Crystal; Space group; Theory; Remark; Result
trigonal TiS₂(0001)/α-AlAsO₄(0001) stack; -; r²SCAN+rVV10 with HSE06 band edges; -; "valence offset (film less substrate) 2.94 eV; conduction offset (film less substrate) -2.68 eV"
cubic ZrIr₃(110) contact to pyrochlore La₂Zr₂O₇(110); -; r²SCAN+rVV10 with HSE06 band edges; this method failed a lab check: a barrier's change between two metals on one substrate; "electron barrier 1.99 eV; hole barrier 3.56 eV"
A-type Nd₂O₃(0001)/hexagonal MoSe₂(0001) stack; -; r²SCAN+rVV10 with HSE06 band edges; 4f levels left out; "valence offset (film less substrate) -1.39 eV; conduction offset (film less substrate) 2.48 eV"
zinc-blende ZnTe(100)/chalcopyrite CuInTe₂(001) stack, coincidence cell 2; -; r²SCAN+rVV10 with HSE06 band edges; -; "valence offset (film less substrate) -0.449 eV; conduction offset (film less substrate) 0.754 eV"
ZnPS3 on GeSe; -; HSE06 with r²SCAN's spin-orbit shift; -; "calculated lower sheet's gap 1.82 eV; calculated upper sheet's gap 3.43 eV"
LiGeSe2; P-1; r2SCAN; -; "mean surface energy of the equilibrium shape 0.22 J/m²; share of the equilibrium shape on its main form of face 40 %; flatness of the equilibrium shape 1.45; elongation of the equilibrium shape 1.76; sphericity of the equilibrium shape 0.79; formation energy of a 5 nm particle -0.691 eV per atom"
hexagonal TaSi₂(101̄0) contact to monoclinic HgCdO₂(100); -; r²SCAN+rVV10 with HSE06 band edges; this method failed a lab check: a barrier's change between two metals on one substrate; "electron barrier -0.119 eV; hole barrier 1.97 eV"
P42/mnm MoO2(100) on P21/c La2SiO5(10-1), fit 2; -; r²SCAN+rVV10; this method failed a lab check: work of separation; work of separation 0.944 J/m²